First-principles data

Na₃VO₄ in P-43m by vdW-DF (remark: doubtful) -> mh* (harmonic average over directions) 6.438 m0
LuCuO₂ in P6₃/mmc by HLE16 (remark: doubtful) -> mh* (harmonic average over directions) 6.221 m0